Simulation summary

Cd4Se5Zn (R3m, no. 160), p-type carriers by r2SCAN with spin–orbit coupling (remark: The undoped crystal's own electrons and holes change the coefficient by 10 μV/K or more up to 10¹⁸ per cm³ at 900 K, and the second set's often at heavier doping and lower temperature too. Those values hang on the gap, and on giving electrons and holes the same relaxation time. r2SCAN usually makes a gap too narrow. HSE06 gives these bands a gap of 1.45 eV) → Seebeck coefficient at 300 K (doping 1e+18 per cm³) 450 μV/K, Seebeck coefficient at 300 K (doping 1e+19 per cm³) 263 μV/K, Seebeck coefficient at 300 K (doping 1e+20 per cm³) 120 μV/K, Seebeck coefficient at 300 K (doping 1e+21 per cm³) 46 μV/K
Nd3O7Ta (C2221, no. 20), at 300 K by r²SCAN → cubic forces at classical thermal displacements percent of harmonic 15, four phonon percent of heat carrying phonons scattering 16, tunnelling percent of conductivity 18
NdNbO4 (C2/c) by r²SCAN → electronic permittivity 4.40, ionic permittivity 16.2, refractive index 2.10, birefringence 0.102, reflectance below the gap 0.126, electronic polarisability 10.2 Å³ per formula unit
MgO4Te (Cmmm, no. 65), at 300 K by r²SCAN → median free path (heat carriers) 63 nm, median speed (heat carriers) 4.1 km/s, median lifetime (heat carriers) 15 ps
Ag2TeSe (Cm) by r2SCAN with spin–orbit coupling (remark: The undoped crystal's own electrons and holes change the coefficient by 10 μV/K or more up to 10²¹ per cm³ at 300 K, up to 10²¹ at 600 K and up to 10²¹ at 900 K, and the second set's often at heavier doping and lower temperature too. Those values, of which some even have their sign reversed, hang on the overlap, and on giving electrons and holes the same relaxation time. r2SCAN can close a real gap. HSE06 gives these bands no gap) → undoped conductivity over relaxation time (300 K) 86 ×10¹⁸ per Ω m s, undoped conductivity over relaxation time (600 K) 86 ×10¹⁸ per Ω m s, undoped conductivity over relaxation time (900 K) 88 ×10¹⁸ per Ω m s
AlCuGeS4 (I-4, no. 82) by r²SCAN → elastic constant (C11) 79.3 GPa, elastic constant (C12) 36.1 GPa, elastic constant (C13) 40.5 GPa, elastic constant (C33) 85.0 GPa, elastic constant (C44) 44.7 GPa, elastic constant (C66) 47.2 GPa
BaAu2F8 (I-4), holes by HSE06 with spin–orbit coupling (remark: The holes are so heavy that they may hop rather than move in bands, which the calculation assumes) → Seebeck coefficient at 300 K (doping 1e+18 per cm³) 776 μV/K, Seebeck coefficient at 300 K (doping 1e+19 per cm³) 578 μV/K, Seebeck coefficient at 300 K (doping 1e+20 per cm³) 380 μV/K, Seebeck coefficient at 300 K (doping 1e+21 per cm³) 179 μV/K
rock salt zinc monoselenide, p-type carriers by r2SCAN with spin–orbit coupling (remark: The undoped crystal's own electrons and holes change the coefficient by 10 μV/K or more up to 10²¹ per cm³ at 300 K, up to 10²¹ at 600 K and up to 10²¹ at 900 K, and the second set's often at heavier doping and lower temperature too. Those values hang on the overlap, and on giving electrons and holes the same relaxation time. r2SCAN can close a real gap. HSE06 gives these bands no gap) → Seebeck coefficient at 900 K (doping 1e+18 per cm³) 46 μV/K, Seebeck coefficient at 900 K (doping 1e+19 per cm³) 46 μV/K, Seebeck coefficient at 900 K (doping 1e+20 per cm³) 50 μV/K, Seebeck coefficient at 900 K (doping 1e+21 per cm³) 73 μV/K
calcium monoaluminate-II by r²SCAN → rms displacement along one axis at 0 K (Ca) 0.051 Å, rms displacement along one axis at 0 K (Al) 0.044 Å, rms displacement along one axis at 0 K (O) 0.058 Å
O6SbSr2Y (Fm-3m, no. 225) by r²SCAN (remark: has imaginary modes) → most imaginary phonon frequency -170 cm-1, highest phonon frequency 819 cm-1
SrPd2Ga5 (Immm) by r²SCAN → resistivity rise at 300 K 0.34 % per K, resistivity at 77 K 5.0 μΩ cm, resistivity of 8nm wire along best of three axes at 300 K 39 μΩ cm, current weighted mean free path at 300 K 7.5 nm, Drude lifetime at 300 K 7.6 fs, electronic thermal conductivity by Wiedemann Franz at 300 K 31 W/(m K)
Sm3SbO7 (Cmcm) by r²SCAN → electronic permittivity 4.06, ionic permittivity 29.4, refractive index 2.02, birefringence 0.009, reflectance below the gap 0.113, electronic polarisability 18.6 Å³ per formula unit